DFT results

| compound | space group | system | theory | remark | result |
|---|---|---|---|---|---|
| Ge3O8Zn2 | C2/m | holes in the valence band | HSE06 + spin-orbit coupling | - | Seebeck coefficient at 300 K (doping 1e+18 per cm³) 640 μV/K; Seebeck coefficient at 300 K (doping 1e+19 per cm³) 442 μV/K; Seebeck coefficient at 300 K (doping 1e+20 per cm³) 249 μV/K; Seebeck coefficient at 300 K (doping 1e+21 per cm³) 86 μV/K |
| InGa3N4 | P-43m | electrons | r²SCAN + spin-orbit coupling | - | Seebeck coefficient at 300 K (doping 1e+18 per cm³) -239 μV/K; Seebeck coefficient at 300 K (doping 1e+19 per cm³) -86 μV/K; Seebeck coefficient at 300 K (doping 1e+20 per cm³) -24 μV/K |
| As4CaIn2Sr2 | C2/m | holes in the valence band | HSE06 + spin-orbit coupling | - | Seebeck coefficient at 300 K (doping 1e+18 per cm³) 494 μV/K; Seebeck coefficient at 300 K (doping 1e+19 per cm³) 298 μV/K; Seebeck coefficient at 300 K (doping 1e+20 per cm³) 117 μV/K; Seebeck coefficient at 300 K (doping 1e+21 per cm³) 39 μV/K |
| AlF4Tl | C2/c | holes in the valence band | r²SCAN + spin-orbit coupling | - | Seebeck coefficient at 300 K (doping 1e+18 per cm³) 762 μV/K; Seebeck coefficient at 300 K (doping 1e+19 per cm³) 564 μV/K; Seebeck coefficient at 300 K (doping 1e+20 per cm³) 366 μV/K; Seebeck coefficient at 300 K (doping 1e+21 per cm³) 172 μV/K |
| O5Sc2Sr2 | P4/mmm | holes in the valence band | r²SCAN + spin-orbit coupling | - | Seebeck coefficient at 300 K (doping 1e+18 per cm³) 582 μV/K; Seebeck coefficient at 300 K (doping 1e+19 per cm³) 384 μV/K; Seebeck coefficient at 300 K (doping 1e+20 per cm³) 188 μV/K; Seebeck coefficient at 300 K (doping 1e+21 per cm³) 53 μV/K |
| β-HfMo2O8 | C2/c | conduction electrons | HSE06 + spin-orbit coupling | - | Seebeck coefficient at 300 K (doping 1e+18 per cm³) -569 μV/K; Seebeck coefficient at 300 K (doping 1e+19 per cm³) -372 μV/K; Seebeck coefficient at 300 K (doping 1e+20 per cm³) -189 μV/K; Seebeck coefficient at 300 K (doping 1e+21 per cm³) -70 μV/K |
| KNO3 | R3m | conduction electrons | HSE06 + spin-orbit coupling | - | Seebeck coefficient at 300 K (doping 1e+18 per cm³) -635 μV/K; Seebeck coefficient at 300 K (doping 1e+19 per cm³) -437 μV/K; Seebeck coefficient at 300 K (doping 1e+20 per cm³) -243 μV/K; Seebeck coefficient at 300 K (doping 1e+21 per cm³) -84 μV/K |
| ReSTe | F-43m | conduction electrons | r²SCAN + spin-orbit coupling | The undoped crystal's own electrons and holes change the coefficient by 10 μV/K or more up to 10¹⁹ per cm³ at 300 K, up to 10²⁰ at 600 K and up to 10²¹ at 900 K, and the second set's often at heavier doping and lower temperature too. Those values, of which some even have their sign reversed, hang on the gap, and on giving electrons and holes the same relaxation time. r2SCAN usually makes a gap too narrow. HSE06 gives these bands a gap of 0.43 eV | Seebeck coefficient at 300 K (doping 1e+18 per cm³) -58 μV/K; Seebeck coefficient at 300 K (doping 1e+19 per cm³) -262 μV/K; Seebeck coefficient at 300 K (doping 1e+20 per cm³) -121 μV/K; Seebeck coefficient at 300 K (doping 1e+21 per cm³) -55 μV/K |
| 4H-Ge | - | holes in the valence band | r²SCAN + spin-orbit coupling | The undoped crystal's own electrons and holes change the coefficient by 10 μV/K or more up to 10¹⁸ per cm³ at 300 K, up to 10¹⁹ at 600 K and up to 10²⁰ at 900 K, and the second set's often at heavier doping and lower temperature too. Those values, of which some even have their sign reversed, hang on the gap, and on giving electrons and holes the same relaxation time. r2SCAN usually makes a gap too narrow. HSE06 gives these bands a gap of 0.53 eV | Seebeck coefficient at 300 K (doping 1e+18 per cm³) 300 μV/K; Seebeck coefficient at 300 K (doping 1e+19 per cm³) 176 μV/K; Seebeck coefficient at 300 K (doping 1e+20 per cm³) 68 μV/K |
| NaSCN | Pnma | holes | HSE06 + spin-orbit coupling | - | Seebeck coefficient at 300 K (doping 1e+18 per cm³) 649 μV/K; Seebeck coefficient at 300 K (doping 1e+19 per cm³) 451 μV/K; Seebeck coefficient at 300 K (doping 1e+20 per cm³) 255 μV/K; Seebeck coefficient at 300 K (doping 1e+21 per cm³) 79 μV/K |
| keatite O2Si | - | holes in the valence band | r²SCAN + spin-orbit coupling | The holes are so heavy that they may hop rather than move in bands, which the calculation assumes | Seebeck coefficient at 300 K (doping 1e+18 per cm³) 764 μV/K; Seebeck coefficient at 300 K (doping 1e+19 per cm³) 566 μV/K; Seebeck coefficient at 300 K (doping 1e+20 per cm³) 367 μV/K; Seebeck coefficient at 300 K (doping 1e+21 per cm³) 167 μV/K |
| Bi2O6W | C2/m | conduction electrons | r²SCAN + spin-orbit coupling | - | Seebeck coefficient at 300 K (doping 1e+18 per cm³) -690 μV/K; Seebeck coefficient at 300 K (doping 1e+19 per cm³) -491 μV/K; Seebeck coefficient at 300 K (doping 1e+20 per cm³) -292 μV/K; Seebeck coefficient at 300 K (doping 1e+21 per cm³) -92 μV/K |